## orthorhombic HfBeTe [Cmcm]
r2SCAN+rVV10 results
rigidity modulus: 39 GPa
Young's modulus of elasticity: 95 GPa

## monoclinic TiLiSiN3 [Cc]
r2SCAN meta-GGA results
rigidity modulus: 73 GPa
Young's modulus of elasticity: 182 GPa

## trigonal Os3Ti2Si [P-3m1]
r2SCAN meta-GGA results
rigidity modulus: 158 GPa
Young's modulus of elasticity: 401 GPa

## ScIr2Al [Fm-3m]
r2SCAN meta-GGA results
rigidity modulus: 121 GPa
Young's modulus of elasticity: 305 GPa

## tetragonal Th4CaGe5 [I4/m]
r2SCAN meta-GGA results
rigidity modulus: 30 GPa
Young's modulus of elasticity: 80 GPa

## Ti11IrO24 [Pmmm]
r2SCAN+U results
rigidity modulus: 110 GPa
Young's modulus of elasticity: 286 GPa

## monoclinic TiHfO4 [P21/c]
r2SCAN meta-GGA results
rigidity modulus: 99 GPa
Young's modulus of elasticity: 259 GPa

## FeCoNiGa [F-43m]
r2SCAN meta-GGA results
rigidity modulus: 80 GPa
Young's modulus of elasticity: 210 GPa

## orthorhombic Co2O3 [Pbcn]
r2SCAN+U results
rigidity modulus: 182 GPa
Young's modulus of elasticity: 448 GPa

## KNaZn2P2 [P-3m1]
r2SCAN+rVV10 results
rigidity modulus: 33 GPa
Young's modulus of elasticity: 79 GPa

## orthorhombic Sc3SrO5 [Cmcm]
r2SCAN meta-GGA results
rigidity modulus: 88 GPa
Young's modulus of elasticity: 222 GPa

## Mg2OsSi [P63/mmc]
r2SCAN meta-GGA results
rigidity modulus: 61 GPa
Young's modulus of elasticity: 155 GPa